SevenNet-l3i5 (machine-learned potential) predicts that Sc8Li3Mg [Cm] (remark: doubtful: the cell and its end members may not have kept one structure) has a mixing energy relative to Sc2Mg and Sc2Li in the Cmcm structure of -1.476 meV per atom.